Simulation summary

Sc2Rh3Ge5 in Cmc21 / r²SCAN / occupation n_4p per Ge atom 2.8 / barycentre of the filled part of the Ge 4p band referenced to the Fermi energy -3.57 eV
SrAgZn11 in C2/m / r²SCAN / occupation n_4d per Ag atom 9.8 / barycentre of the filled part of the Ag 4d band referenced to the Fermi energy -5.54 eV / occupation n_3d per Zn atom 10 / barycentre of the filled part of the Zn 3d band referenced to the Fermi energy -7.61 eV
Ca3PdZn2 in Pnma / r²SCAN / occupation n_4d per Pd atom 9.7 / barycentre of the filled part of the Pd 4d band referenced to the Fermi energy -3.22 eV / occupation n_3d per Zn atom 10 / barycentre of the filled part of the Zn 3d band referenced to the Fermi energy -7.38 eV
KAgHgBr4 in P21/m / r2SCAN+rVV10 / occupation n_4p per Br atom 5.6 / occupied Br 4p band centre relative to the VBM -1.86 eV
RbKFe2P2 in P4mm / r2SCAN+rVV10 / occupation n_3p per P atom 4.2 / barycentre of the filled part of the P 3p band referenced to the Fermi energy -3.62 eV
Nb2RuGa3 in P63/mmc / r²SCAN / occupation n_4d per Nb atom 4.2 / barycentre of the filled part of the Nb 4d band referenced to the Fermi energy -1.99 eV / occupation n_4d per Ru atom 7.4 / barycentre of the filled part of the Ru 4d band referenced to the Fermi energy -2.54 eV / occupation n_4s per Ga atom 0.9 / barycentre of the filled part of the Ga 4s band referenced to the Fermi energy -7.61 eV
LaPt6Ge3Si in P-6m2 / r²SCAN / occupation n_4s per Ge atom 1.4 / barycentre of the filled part of the Ge 4s band referenced to the Fermi energy -9.82 eV / occupation n_4p per Ge atom 2.7 / barycentre of the filled part of the Ge 4p band referenced to the Fermi energy -4.76 eV / occupation n_3p per Si atom 2.9 / barycentre of the filled part of the Si 3p band referenced to the Fermi energy -5.43 eV
CaYAl3O7 in Cmm2 / r²SCAN / occupation n_4d per Y atom 1.1 / occupied Y 4d band centre relative to the VBM -2.20 eV / occupation n_3p per Al atom 0.7 / occupied Al 3p band centre relative to the VBM -2.94 eV / occupation n_2p per O atom 5.2 / occupied O 2p band centre relative to the VBM -1.86 eV